Calculated properties

NbTiVW (#216), pressure: 4.5 GPa; MACE-MPA-0 (machine-learned potential); atomic volume 15.6 A^3/atom
TaRhPt (P63/mmc); HSE06; lowest optical phonon frequency at Γ (imaginary shown as negative) 76.71 cm^-1
BaH$_3$Sc$_3$Sn$_3$Sr$_2$ (#155); MACE-MPA-0 (machine-learned potential); atomic volume 24.2 A^3/atom
Hf3MoZr2C2N4 (Amm2); LDA (remark: doubtful: it includes the strain energy of another functional's geometry); enthalpy of mixing ΔH$_{mix}$ from the I4/mmm end members Hf$_2$ZrCN$_2$ and Mo$_2$ZrCN$_2$ 0.861 meV per atom
zinc blende Si$_{0.5}$Ge$_{0.5}$; LDA; atomic volume 20.8 A^3/atom
AgLiO (#65); r2SCAN; average distance between Ag and its 3 nearest neighbours 2.278 angstrom
MoZn4 (Im-3m); WC; E$_f$ 0.83 eV atom⁻¹
BiMn$_2$ (#129); r2SCAN (remark: not the ground state; doubtful); B$_0$ 51 GPa